Rb2MnU3O12 [R-3m]; r2SCAN+U shifted to the HSE06 gap; onset of direct absorption at 1 per μm 3.17 eV; computed onset above band gap 0.17 eV; onset of direct absorption at 10 per μm 3.61 eV; direct absorption at 589 nm 0.00 per μm; efficiency of an ideal solar cell 0.5 μm thick by direct absorption 2.7 %
Ba$_{6}$PtS [#148]; DFT-r2SCAN; mean Bader charge (Ba) 0.63 e; mean Bader charge (Pt) -2.19 e; mean Bader charge (S) -1.57 e